Simulation summary

Task: estimate the DFT-HSE06 result for an O vacancy with added H and OH near the interface of amorphous SiO2 on amorphous InGaZnO4 (model 2) (depth in a-SiO2 = 5.7 Å, relative to interface 1) (remark: one site in one model; a lower structure may be missing; not checked against measurements).
Answer: binding energy (positive if bound) relative to a free H atom and a free OH radical (charge 0 before and after) 6.89 eV, binding energy (positive if bound) relative to a free H atom and a free OH radical (Fermi level at the VBM of amorphous InGaZnO4) 3.60 eV, binding energy (positive if bound) relative to a free H atom and a free OH radical (Fermi level at mid-gap of amorphous InGaZnO4) 6.23 eV and binding energy (positive if bound) relative to a free H atom and a free OH radical (Fermi level at the CBM of amorphous InGaZnO4) 6.89 eV

Task: estimate the DFT-r2SCAN result for a regular Si-Si bond with added H and OH near the interface of SiO2 on Si(001) (model 2) (1.9 Å deep in Si, measured from interface 1) (remark: one site in one model; a lower structure may be missing; not checked against measurements).
Answer: binding energy (positive if bound) relative to a free H atom and a free OH radical (charge 0 before and after) 6.16 eV, binding energy (positive if bound) relative to a free H atom and a free OH radical (Fermi level at the VBM of Si) 6.16 eV, binding energy (positive if bound) relative to a free H atom and a free OH radical (Fermi level at mid-gap of Si) 6.16 eV and binding energy (positive if bound) relative to a free H atom and a free OH radical (Fermi level at the CBM of Si) 6.16 eV